Calculated properties

Task: estimate the PBEsol result for trigonal MgCuLiS2 (No. 156).
Answer: formation energy -1.03 eV/atom

Task: estimate the HSE06 result for Na2GaH5 (I-42d).
Answer: computed least direct gap 5.02 eV

Q: What does r2SCAN+rVV10 give for rhombohedral BeCN2 (No. 160)?
A: The static dielectric constant is 6.4.

Task: estimate the r2SCAN+rVV10 result for rhombohedral Cd2Ba3O3Se2 (No. 160).
Answer: volume 24.2 Å³/atom

Q: What does vdW-DF3-opt2 give for orthorhombic BiAgSCl2 (No. 63)?
A: The net magnetic moment is 0.00 μB/atom.

Task: estimate the r2SCAN result for tetragonal CuCsO (No. 139).
Answer: share of O p in the valence edge 48 % and share of Cu d in the valence edge 48 %

Task: estimate the HSE06 result for LiLaCu2O5 (P-1).
Answer: computed band gap 1.70 eV

Q: What does HSE06 give for RbK5S3 (Imm2)?
A: The computed least direct gap is 3.24 eV.

Q: What does rev-vdW-DF2 give for monoclinic BiTlSBr2 (No. 11)?
A: The density is 6.25 g/cm³ and the energy above competing phases is 41 meV/atom.

Task: estimate the r2SCAN result for tetragonal MoVCoO6 (No. 113).
Answer: net magnetic moment 0.44 μB/atom

Q: What does vdW-DF3-opt2 give for orthorhombic BiTlO2Br2 (No. 59)?
A: The formation energy is -0.93 eV/atom.

Q: What does r2SCAN give for monoclinic RuNiThB2 (No. 15)?
A: The formation energy is -0.53 eV/atom.

Task: estimate the r2SCAN result for tetragonal ZrMnNa2Se4 (No. 82).
Answer: formation energy -1.27 eV/atom

Q: What does r2SCAN+rVV10 give for cubic HgCs2Te (No. 225)?
A: The formation energy is -0.94 eV/atom.

Task: estimate the r2SCAN+rVV10 result for hexagonal NpCaF6 (No. 187).
Answer: formation energy -4.03 eV/atom

Q: What does r2SCAN+rVV10 give for monoclinic Ga2LiIBr6 (No. 5)?
A: The net magnetic moment is 0.00 μB/atom.

Q: What does r2SCAN give for ZrSiS (P4/nmm)?
A: The density is 4.90 g/cm³, the energy above competing phases is -101 meV/atom, the cohesive energy is 5.79 eV/atom and the states at Fermi level is 0.12 per eV per atom.
In experiments on it, the density is 4.91 g/cm³ (tetragonal, directly measured density).

Task: estimate the r2SCAN result for NaCuPdBr6 (R3).
Answer: volume 27.2 Å³/atom

Task: estimate the HSEsol result for tetragonal Pt5K10Cl24 (No. 123).
Answer: formation energy -1.41 eV/atom

Q: What does r2SCAN give for cubic Cu3LuO4 (No. 223)?
A: The density is 8.32 g/cm³, the energy above competing phases is 99 meV/atom, the cohesive energy is 5.00 eV/atom and the states at Fermi level is 0.34 per eV per atom.

Q: What does r2SCAN give for Ruddlesden-Popper barium orthoplumbate (No. 139)?
A: The net magnetic moment is 0.00 μB/atom.

Task: estimate the r2SCAN result for Tl4CuO2I2 (Ibam).
Answer: lead of parallel spins over the best other order -15.2 meV per magnetic atom

Task: estimate the HSE06 result for Tl2CuRhBr6 (Fm-3m).
Answer: computed least direct gap 1.40 eV

Task: estimate the r2SCAN+U result for Li5Ti3O8 (F222).
Answer: computed least direct gap 1.02 eV